When the gas-phase dissociative electron attachment e⁻ + SiH(NsBu2) → Si(NsBu2)⁻ + H is calculated with B2GP-PLYP-D3(BJ)//ωB97X-D3(BJ) (remark: not checked against measurements; a ground state's spin is unsure), the 0 K thermochemical limit for the reaction is 3.02 eV.
When the process CH₃CF₃(g) + e⁻ → CH₃CF₂(g) + F⁺(g) + 2e⁻ (parent molecule: 1,1,1-trifluoroethane) is calculated with ωB97M-V//ωB97X-D3(BJ), the 0 K thermochemical limit for the reaction is 22.90 eV.
When a Zn atom (bonded to 4 O; 3.84 Å from the defect) at an O vacancy (charge +2; the missing O was bonded to 2 Ga and 1 Zn; nearest metals Zn at 1.8 Å, Ga at 2.2 Å, Ga at 2.3 Å, Zn at 2.9 Å and Zn at 3.4 Å) in glassy InGaZnO₄ is calculated with LAK on r2SCAN geometries (remark: such values missed their lab check; a learned potential made the glass), the zinc-67 quadrupolar coupling C_Q is 24.6 MHz.
When cleavage of the Mg(OH)–Cl bond in gas-phase MgCl(OH) is calculated with r2SCAN-D4//ωB97X-D3(BJ) (remark: not checked against measurements), the bond cleavage energy at 0 K is 4.73 eV.
When the gas-phase reaction ZrCl4(PH3) → ZrCl4 + PH3 is calculated with ωB97M-V//PBE0-D3(BJ) (remark: not checked against measurements), the bond dissociation enthalpy at 298 K is 38.8 kJ/mol, the reaction free energy at 298 K and 1 bar is -1 kJ/mol, the reaction free energy at 500 K and 1 bar is -28 kJ/mol and the reaction free energy at 700 K and 1 bar is -55 kJ/mol.
When an isolated pair of neutral H and Au atoms (lowest electronic state found, relative to the separate atoms) is calculated with scalar-relativistic CCSD(T) (remark: not checked against measurements), the pair potential V(r) at r = 1.3 Å is -2.572 eV.
We ran a collision-limit estimate on ωB97M(2)//PBE0-D3(BJ) on the gas-phase reaction ZrCl3(NHtBu) → ZrCl3 + NHtBu (remark: not checked against measurements) and found that its common logarithm of an upper bound on the high-pressure-limit rate constant in s⁻¹ at 200 °C is -25.6, its common logarithm of an upper bound on the high-pressure-limit rate constant in s⁻¹ at 300 °C is -17.7 and its common logarithm of an upper bound on the high-pressure-limit rate constant in s⁻¹ at 400 °C is -12.1.
We ran DD-RSH-CAM on a Mo interstitial in ceria (CeO₂) (remark: a lower state may be missing; less sure for a partly filled d or f shell; r2SCAN misplaces the host's 4f levels; a charge may not be stable; this method missed its lab check) and found that its (+3/+4) charge transition level above the VBM is 2.27 eV, its (+3/+4) charge transition level below the CBM is 2.87 eV, its (+2/+3) charge transition level above the VBM is 2.39 eV and its (+2/+3) charge transition level below the CBM is 2.75 eV.
When interstitial O next to interstitial O in monoclinic ZrO2 (P21/c) (charge -2, atom: O with 3 Zr at 2.08 to 2.28 Å and 4 O at 2.40 to 2.62 Å, 2.4 Å from the defect) is calculated with HSE06 ΔSCF on r2SCAN geometries (remark: such values missed their lab check), the ΔE_B(O 1s) relative to the same site in the perfect lattice is -0.93 eV and the O 1s BE shift referenced to the mean over O sites in the pristine host is -1.18 eV.
When wurtzite GaN with 8.33% Y on the cation sublattice ((0001) epitaxial film, biaxial strain of +2%, alloy modelled by one Ga₄₄Y₄N₄₈ SQS, spatially uniform P reversal passing through hexagonal BN-like layers) is calculated with r2SCAN+rVV10, the transition-state volume per cation is 22.96 Å³, the axial ratio c/a at the transition state is 1.481 and the theoretical VBM–CBM gap (at the transition state) is 1.95 eV.
When an O atom (bonded to 2 In and 1 Ga; 3.27 Å from the defect) at an O vacancy (charge 0; the missing O was bonded to 3 In and 1 Ga; nearest metals In at 1.7 Å, Ga at 1.7 Å, In at 2.6 Å, In at 2.8 Å and In at 3.5 Å) in amorphous In-Ga-Zn oxide (In:Ga:Zn = 3:1:1) is calculated with HSE06 on r2SCAN geometries (remark: such values missed their lab check; a learned potential made the glass), the ¹⁷O NMR quadrupolar coupling parameter C_Q is 5.92 MHz.
When a complex of a H interstitial and a Zn monovacancy in wurtzite ZnO (P6₃mc) (charge 0, spin 1/2, about C1 symmetry, nucleus: Zn with 4 O at 1.94 to 2.00 Å, 2.0 Å from the atom with the most spin, the lower in isotropic coupling's size of 2 such) is calculated with r2SCAN on HSE06 geometries (remark: the isotropic part lacks core polarization), the isotropic hyperfine coupling constant of ⁶⁷Zn is -17.0 MHz and the axial component (A∥ − A_iso)/2 of the ⁶⁷Zn hyperfine tensor is -1.74 MHz.
We ran ωB97M-V//r2SCAN+rVV10 with a CCSD(T) cluster correction on the reaction BH3(g) → BH2* + H* (dissociative adsorption; BH2 goes to the Ge atom and H to the Si atom) at the two atoms of one dimer (bare Si and bare Ge) on otherwise H-covered Si(001)-2×1 (2.36 nm² cell) (remark: not checked against measurements) and found that its adsorption energy before reaction (negative if bound) is -1.86 eV.
When C on Al's site next to a vacancy of Al in alpha-Al2O3 (R-3c) (charge +2, spin 2, about C1 symmetry, nucleus: O with 3 Al at 1.89 to 1.98 Å, with the most spin, mean of 2 alike) is calculated with HSE06 (remark: the ground state is unsure), the principal component of A(¹⁷O) with the smallest absolute value is 16.6 MHz, the ¹⁷O principal hyperfine coupling constant (middle by magnitude) is 17.4 MHz, the oxygen-17 hyperfine interaction tensor eigenvalue farthest from zero is -73.8 MHz and the core-polarisation term of the isotropic ¹⁷O HFCC is 25.7 MHz.
We ran CCSD(T)//ωB97X-D3(BJ) on the gas-phase dissociation GeH(SiH3) → GeH + SiH3 (remark: not checked against measurements) and found that its bond cleavage energy at 0 K is 2.41 eV.
We ran RPBE//rev-vdW-DF2 on Al(N(CH3)2)(EtCp) adsorbed on Al/Ir-terminated IrAl(110) (remark: the same calculation in rev-vdW-DF2 missed its lab check) and found that its E_form using solid Al and CH₄, NH₃ and H₂ gases as references is 8.66 eV.
When the reaction MoOCl4(g) + 2 HCHO(g) → Mo(s) + CO2(g) + CO(g) + 4 HCl(g) is calculated with ωB97M-V with measured sublimation enthalpies (remark: this method missed its lab check), the 298 K reaction enthalpy is -1.63 eV.
When the product complex of the gas-phase abstraction TiCpCl3 + SiH3 → TiCpCl2 + SiH3Cl (spin doublet) is calculated with PW6B95-D3(BJ)//ωB97X-D3(BJ) (remark: not checked against measurements), the enthalpy relative to the separated reactants at 298 K is -141.7 kJ/mol.
When AlN (wurtzite, compensated vacancies, cation sites 2.08% vacant, N sites 2.08% vacant) (fully relaxed Al₄₇N₄₇ supercell, single-domain) is calculated with LDA, the elastic constant C11 is 360 GPa, the elastic constant C12 is 137 GPa, the elastic constant C13 is 106 GPa, the elastic constant C33 is 327 GPa and the elastic constant C44 is 106 GPa.
We ran HISS on a Fe-for-In substitution in bixbyite In₂O₃ (at the In site with 6 O neighbors (average distance 2.19 Å), spin moment 4 μB in the +1 charge state and 5 μB in the 0 charge state) (remark: such values missed their lab check) and found that its classical (Franck-Condon) emission energy for radiative electron capture at charge +1 is 1.56 eV.
We ran rev-vdW-DF2 on an overlayer of NH₃ on the Mo/N-terminated (001) surface of β-Mo₂N (1.08 nm² of surface per periodic cell) (remark: not checked against measurements) and found that its average adsorption energy per adsorbate at a coverage of 0.9 nm⁻² (negative if bound) is -1.28 eV, its average adsorption energy per adsorbate at a coverage of 3.7 nm⁻² (negative if bound) is -1.15 eV, its average adsorption energy per adsorbate at a coverage of 5.6 nm⁻² (negative if bound) is -1.05 eV, its average adsorption energy per adsorbate at a coverage of 7.4 nm⁻² (negative if bound) is -0.94 eV and its average adsorption energy per adsorbate at a coverage of 8.3 nm⁻² (negative if bound) is -0.89 eV.
We ran r2SCAN-D4//ωB97X-D3(BJ) on the gas-phase dissociation Zn(SiH3) → Zn + SiH3 (remark: not checked against measurements) and found that its bond cleavage energy at 0 K is 0.69 eV.
When *SiCl₃F → *SiCl₃ + *F on t-WSi₂(112) (tetragonal phase, Si-terminated) is calculated with rev-vdW-DF2 (remark: this method missed its lab check; a lower path, on which other bonds change too, may exist; only an estimate, as no saddle converged), the E_a from the adsorbed reactant is 0.70 eV and the transition-state energy referenced to the vapour-phase reactant is 0.30 eV.
We ran PBE0-D3(BJ)//ωB97X-D3(BJ) on gaseous CBr2I2 (name: dibromodiiodomethane) and found that its vertical IP is 8.99 eV.
We ran r2SCAN on Bi interstitial in a-Al₂O₃ (Fermi level in the centre of the gap) (remark: not checked against measurements; a learned potential made the glass) and found that its equilibrium charge state is 1 e.
We ran ωB97M-V//ωB97X-D3(BJ) on the gas-phase reaction NH3 + Si(OH)(OSiH3)3 → H2O + Si(NH2)(OSiH3)3 (second reactant: a molecular model of a lone silanol; surface modeled: silica) (remark: not checked against measurements) and found that its singlet TS enthalpy relative to isolated reactants (T = 298 K) is 123.5 kJ/mol.
When the reaction N-H* + Ti(NMe2)4 → N-Ti(NMe2)3* + HNMe2 (Ti(NMe2)4 = tetrakis(dimethylamido)titanium) on amorphous Si₃N₄ with 4.3 NH₂ and 4.3 NH per 100 Å² of surface (cell footprint 1.16 nm²) is calculated with HSE06-D3(BJ)//r2SCAN+rVV10 (remark: r2SCAN+rVV10 missed its lab check on barriers; its edge-sharing tetrahedra may be unusually reactive; one patch of a glass that a learned potential made; the slab has a lower form), the reaction barrier from the adsorbed state is 0.56 eV and the transition-state energy relative to the separated reactants is -0.48 eV.
When a C interstitial in anatase (TiO₂) (in the lowest-lying minimum on its diffusion path) is calculated with r2SCAN (remark: not checked against measurements), the relaxation volume at charge +4, Fermi level at the top of the valence band is 15.2 Å³ and the relaxation volume of the defect with charge +4, electron chemical potential at the CBM is 13.0 Å³.
We ran r2SCAN + Landauer transport on a junction of two fcc Ir(111) electrodes with 3.5 Cl atoms per nm² between them (listed bottom first, close-packed rows parallel across the junction, the two leads twinned) (remark: this method missed its lab check on sharp joins of pure metals; an idealized interface) and found that its areal resistance is 0.615 fΩ m², its 1 − T̄ (T̄ = mean electron transmission probability) is 53.8 % and its Landauer conductance per unit area is 0.8754 ×10¹⁵ S/m².
When the Si–Si oxidation reaction between the HO₂⁻ anion and the Si(SiH₃)₂(OH)–SiH₃ molecular cluster model of silicon in water (6 additional explicit water molecules, 1 M etchant, stepwise oxidation) is calculated with LC-ωPBE-D3(BJ)/SMD//B3LYP-D4 (remark: this method missed its lab check; the change with temperature is unreliable), the log10 of the pseudo-first-order Eyring rate constant per bond in s⁻¹ at 80 °C and 1 mol/L etchant is 6.0.
When the gas-phase dissociative electron attachment e⁻ + IrHCl2 → IrCl2 + H⁻ is calculated with ωB97M-V//ωB97X-D3(BJ) (remark: not checked against measurements), the 0 K thermochemical limit for the reaction is 1.85 eV.
We ran ωB97X-D3(BJ) on the gas-phase silylation Rh(CH2CHCHCH2)Cp + SiH4 → Rh(CH2CHCHCH2)(SiH3) + CpH and found that its r_Rh–Si (new bond in product 1) is 2.18 angstrom, its Mayer bond order of the first product's new rhodium–silicon bond is 1.07, its Hirshfeld atomic charge of rhodium in product 1 is 0.07 e, its new H–C bond length in the second product is 1.11 angstrom and its Mayer bond order (MBO) of the newly formed H–C bond in the second product is 0.92.